DFT results

[r2SCAN+rVV10] MoReS3Te [No. 6], substitutional Sb on the Mo site (Sb_Mo) (3-fold site), site fraction 1/4: substitution energy = 3.52 eV
[DFT-r2SCAN] In5GaN6 [No. 146], substitutional O on the N site (O_N) (site 4 of 4), site fraction 1/12: substitution energy = -2.14 eV